{"compound": "TlUF6", "space_group": "R-3", "method": "HSEsol", "computed band gap Eg [eV]": 4.17}
{"compound": "Ba2CrNbO6", "space_group": "Fm-3m", "system": "+0.8% strain applied along the [111] axis", "method": "PBEsol", "remark": "not the ground state", "maximum spin magnetic moment on a single atom [μ_B]": 2.631, "spin-orbit-induced magnetic anisotropy energy (positive for an easy axis) [meV per atom]": -0.002, "magnetocrystalline anisotropy energy density (positive for an easy axis) [MJ/m³]": -0.019, "element-resolved orbital moment for the most magnetic element [μ_B]": -0.036, "E(ε) − E(0) [meV per atom]": 0.577, "applied uniaxial stress (σ > 0 for tension) [GPa]": 2.094}
{"compound": "kawazulite (Bi2Te2Se)", "system": "+3% strain applied along the [11-20] axis", "method": "HSE06+D3", "volume per atom [Å³ per atom]": 32.9}
{"compound": "Lu2SSe2", "space_group": "Imm2", "method": "TASK", "computed band gap Eg [eV]": 2.75}